Calculated properties

Compound & Symmetry & Theory & Formation energy [eV atom⁻¹] \\
\hline
delafossite CuRhO$_{2}$ & - & DFT-PBEsol & -0.65 \\
LiAg2Sb & Pmmn & DFT-r2SCAN & -0.25 \\
trigonal YHfONS & P3m1, #156 & DFT-r2SCAN & -2.68 \\
alpha-Bi$_{2}$Ti$_{4}$O$_{11}$ & - & DFT-HSE06 & -2.61 \\
trigonal ordered Rb$_{1.5}$K$_{0.5}$BaCu & P$\bar{3}$m1, #164 & DFT-r2SCAN & 0.01 \\
NaBi2NbO6 & Pa-3 & r²SCAN+U & -2.04 \\
Co3Ni3CuSi14 & R3 & DFT-r2SCAN & -0.34 \\
tetragonal MgSiAs$_{2}$ & P$\bar{4}$2c, #112 & DFT-r2SCAN & -0.37 \\